First-principles data

Crystal  Space group  Case  Theory  Remark  γ_surf [J m-2]
Ni₃CaGeO₈  R3̄m  (011̄8) surface plane  DFT-r2SCAN  -  0.85
pyrite-type CoTe₂  -  (100) surface plane  r2SCAN+rVV10  -  0.62
Mn₄Nb₃ZrSi₄  Pm  (201) surface plane  DFT-r2SCAN  -  2.48
Cu2MgGeSe4  Pc  (230) surface  r2SCAN+rVV10  -  0.54
Ti₃AlTbCa₃O₁₂  R3  (112̄3) surface plane  DFT-r2SCAN  -  0.98
CaC2  P2/m  (011) surface  DFT-r2SCAN  -  0.61
Fr2RbScF6  Fm-3m  (110) surface  DFT-r2SCAN  -  0.31
MnW₆Nb₂  P3̄m1  (101̄2) surface plane  DFT-r2SCAN  -  3.26
Mn₂CaGe₂H  P4/mmm  (112) surface plane  DFT-r2SCAN  -  1.11
Al₂Fe₂Mn  I4mm  (110) surface plane  DFT-r2SCAN  -  1.74
Li₃WO₅H  Cc  (010) surface plane  DFT-r2SCAN  -  0.82
Ni₂₄Fe₃Si₅  Pm3̄m  (100) surface plane  DFT-r2SCAN  -  2.50
ordered ZnSb₀.₅As₀.₅  P2₁2₁2₁  (100) surface plane  r2SCAN+rVV10  -  0.63
In₂V₅Nb  P4̄m2  (201) surface plane  DFT-r2SCAN  -  1.95
KCu2F6  Ima2  (011) surface  r2SCAN+rVV10  -  0.49
Sn₄Ba₃Ge₂  P3̄m1  (101̄3) surface plane  DFT-r2SCAN  -  0.56
BN  Amm2  (010) surface, another cut  DFT-r2SCAN  -  0.53
SnHgLi₂Se₄  Pmn2₁  (110) surface plane  r2SCAN+rVV10  -  0.32
FeSiP₃O₁₁  R3̄c  (101̄4) surface plane  r2SCAN+U  perhaps lowered by a distortion  1.15
LiNa₅B₆O₁₂  P1  (010) surface plane  DFT-r2SCAN  -  0.61
YLaO₃  Cm  (010) surface plane  DFT-r2SCAN  -  1.19
Li₆SbOF  F4̄3m  (111) surface plane  r2SCAN+rVV10  may be polar  0.49
ordered Na₀.₈Li₀.₂H  Immm  (105) surface plane  DFT-r2SCAN  -  0.24
Fe₄LiN₄  P4̄  (100) surface plane  DFT-r2SCAN  -  0.72
Ca2AlOsO6  P21/c  (100) surface  DFT-r2SCAN  -  1.66
W₂Mn₇N₉  C2  (100) surface plane  DFT-r2SCAN  -  1.56
FeNi₂SbO₆  Pna2₁  (010) surface plane  r2SCAN+U  -  1.35
CrCuS₂  R3m  (101̄4) surface plane  DFT-r2SCAN  may be polar  0.69
Ni2Pd3  P-3m1  (01-11) surface  DFT-r2SCAN  -  1.54
ordered HgSn₀.₅Si₀.₅As₂  I4̄  (101) surface plane  r2SCAN+rVV10  -  0.67
CrY₂C₂  Pnma  (011) surface plane  DFT-r2SCAN  -  1.62
Ni₂FeV₃Si₃  Amm2  (102) surface plane  DFT-r2SCAN  -  2.30